{"compound": "a free-standing (101) film of 5 cation layers cut from tetragonal (P42/nmc) ZrO2", "system": "indexed on a 3.6 × 3.6 × 5.2 Å cell, with 4 HF taken up on each face per 45 Å² cell", "method": "r²SCAN+rVV10", "remark": "not checked against measurements", "average bond length of surface F bonded to 1 cation [Å]": 2.00, "mean Bader charge on surface fluorine atoms coordinated to 1 cation [e]": -0.74, "avg. bond length of surface F (CN = 2) [Å]": 2.23, "average net atomic charge (Bader) of surface fluorine with 2 cation neighbors [e]": -0.79, "avg. bond length of surface O (CN = 3) [Å]": 2.08, "average net atomic charge (Bader) of surface oxygen with 3 cation neighbors [e]": -1.29}
{"compound": "a free-standing (111) film of 5 cation layers cut from monoclinic (P21/c) Hf0.5Zr0.5O2", "system": "Hf and Zr in alternate planes, with 4 × (O replaced by 2 F) on each face per 49 Å² cell", "method": "r²SCAN+rVV10", "remark": "not checked against measurements", "mean bond length of F bound to 1 cation (at the face with the lower vacuum level) [Å]": 1.90, "mean Bader charge of F bound to 1 cation (at the face with the lower vacuum level) [e]": -0.66, "average metal–fluorine bond distance for F bonded to 2 cations on the side with the lower vacuum level [Å]": 2.15, "Bader charge averaged over F sites bound to 2 cations on the face of lower vacuum level [e]": -0.73, "average metal–fluorine bond distance for F bonded to 3 cations on the side with the lower vacuum level [Å]": 2.20, "Bader charge averaged over F sites bound to 3 cations on the face of lower vacuum level [e]": -0.77}